K2PdH6 (space group Fm-3m) by WC → ν_H 0.253, isotropic aggregate V_P 3.424 km s⁻¹, transverse elastic wave velocity in the polycrystal 1.970 km s⁻¹, Debye temperature from elastic wave velocities 265.6 K
Cd6Zn (space group R-3, no. 148) by DFT-PBEsol (remark: doubtful) → electronic DOS in a window of about ±0.2 eV centered on the Fermi energy 0.384 states/eV per atom
LaPdAuSn2 (space group P4/nmm, no. 129), -0.75% uniaxial deformation along [110] by DFT-r2SCAN → a-axis lattice constant 4.650 Å, c-axis lattice parameter 10.84 Å, mass per unit volume 9.631 g/cm3, mean NN distance 2.818 Å, shortest Pd–neighbor distance in the first coordination shell 2.589 Å, distance from Pd to its farthest first-shell neighbor 2.675 Å
Na2CdBr4 (space group Cmmm), -2.25% uniaxial strain along [001] by DFT (LDA) (remark: doubtful) → directionally averaged hole effective mass (harmonic mean) 1.457 m₀
ordered Cd0.8Hg0.2S (space group R-3m, no. 166), same cell size and shape as Pb4HgS5 by DFT-HSE06 → calculated direct gap E_g,dir 0.616 eV
ordered In0.5Sc0.5N (space group P-3m1, no. 164), ordered P-3m1 structure with 25% unlike-atom pairs by DFT-HSE06 → energy measured from that of the P-3m1 ordering with an unlike-pair fraction of 50% -7.249 meV atom⁻¹
Li7TaO6 (space group R3), +4.5% shear strain between [11-20] and [1-100] by LMBJ (remark: doubtful) → directionally averaged hole effective mass (harmonic mean) 5.491 m₀
Mg6TiO8 (space group Fm-3m, no. 225), -1% uniaxial deformation along [001] by DFT-r2SCAN (remark: without LO-TO splitting) → maximum zone-center phonon frequency (no LO-TO splitting) 673 1/cm
zinc selenide (space group R3m, no. 160) by DSH → calculated direct gap E_g,dir 2.893 eV [measured: ZnSe (zincblende, F-43m): band gap 2.7 eV (298 K)]
RhAg7 (space group Fm-3m, no. 225) by DFT (LDA) → calculated band-gap energy 0.0 eV
ordered Cd0.6Zn0.4Se0.6Te0.4 (space group R3m, no. 160), P = 1 GPa by DFT-PBEsol → mean atomic volume 22 Å^3/atom
K2LiGaF6 (space group Fm-3m, no. 225), P = 7.5 GPa by GLLB-SC → CBM effective mass 1.05 m₀
beta-lead dioxide, strained +3% in shear between [001] and [110] by DFT-r2SCAN → mean NN distance 2.166 Å, shortest O–neighbor distance in the first coordination shell 2.161 Å, distance from O to its farthest first-shell neighbor 2.205 Å
Cu3AgGa2Al2Te8 (space group C2, no. 5), +1.6% (001) biaxial strain by SevenNet-l3i5 (machine-learned potential) → mean atomic volume 29 Å^3/atom
Cu3Au-type Ni3In by PBEsol+SOC → electronic DOS in a window of about ±0.2 eV centered on the Fermi energy 1.048 states/eV per atom, maximum site-projected spin moment 0.250 μB, largest single-atom μ_orb (magnitude) 0.021 μB
Cu5RuAl6 (space group Cmmm) by PET-OMat-S (machine-learned potential) → Hill-averaged shear modulus G_H 43.37 GPa, E_VRH 117.2 GPa, ν_H 0.351, isotropic aggregate V_P 5.594 km s⁻¹, transverse elastic wave velocity in the polycrystal 2.679 km s⁻¹, Debye temperature from elastic wave velocities 378.6 K
SrCu2O2 (space group I4_1/amd, no. 141), +0.75% uniaxial deformation along [110] by DFT (LDA) (remark: doubtful: the differences between the cells may be largely numerical noise or rounding) → CBM effective mass 1.16 m₀
TaRh2Al (space group P4/mmm), -3% uniaxial strain along [110] by BEEF-vdW → mean atomic volume 15 Å^3/atom
TiHfN2 (space group R-3m) by PET-MAD-S 1.6 (machine-learned potential) → mean atomic volume 11 Å^3/atom
WSiO4 (space group Pmmm, no. 47), ordered Pmm2 structure with 50% unlike-atom pairs by MVS → electronic DOS in a window of about ±0.4 eV centered on the Fermi energy 0.246 states/eV per atom
niobium pentoxide (space group P-1, no. 2) by r2SCAN+rVV10 → calculated band-gap energy 3.2 eV [measured: Nb2O5 (phase not stated): band gap 3.4 eV (approximate)]
CoRu2Sb (space group Fm-3m), +2% biaxial strain in the (111) plane by r2SCAN+rVV10 → net spin moment 0.6 μB per atom
CoPtBr6 (space group C2/m, no. 12), FM by DFT-r2SCAN → maximum site-projected spin moment 2.569 μB
Pt7Pd (space group Fm-3m) by DFT-r2SCAN → a-axis lattice constant 7.875 Å, mass per unit volume 20.02 g/cm3, mean NN distance 2.784 Å, shortest Pd–neighbor distance in the first coordination shell 2.784 Å, distance from Pd to its farthest first-shell neighbor 2.784 Å
Cu7Sn3 (space group C2/m, no. 12) by DFT-PBEsol → mean atomic volume 15 Å^3/atom
Sn4Si7C (space group P3m1, no. 156) by r2SCAN+SOC → ΔH_f 0.4 eV atom⁻¹
Cr3Pb3STe5 (space group Cm, no. 8) by DFT-r2SCAN → mass per unit volume 7.160 g/cm3, mean NN distance 2.843 Å, a-axis lattice constant 21.78 Å, b 4.229 Å, c-axis lattice parameter 7.783 Å, β angle of the conventional unit cell 110.5 °
BaSrCa2Sb2O (space group I4mm) by DFT-r2SCAN → directionally averaged hole effective mass (harmonic mean) 0.263 m₀
φ-AgIn2, -1.5% uniaxial deformation along [001] by HISS → electronic DOS in a window of about ±0.2 eV centered on the Fermi energy 0.290 states/eV per atom
Na5FCl4 (space group I4/mmm, no. 139) by DFT-r2SCAN → directionally averaged hole effective mass (harmonic mean) 2.020 m₀
LiBrI6 (space group R-3m, no. 166) by DFT-PBEsol → softest optical mode frequency at q = 0 (negative if unstable) -30.29 1/cm
NiAgPd2In2 (space group P3m1, no. 156), +1% (11-20) biaxial strain by DFT-PBEsol → electronic DOS in a window of about ±0.2 eV centered on the Fermi energy 0.450 states/eV per atom, E_strain 2.164 meV atom⁻¹, average in-plane stress (tensile positive) 2.091 GPa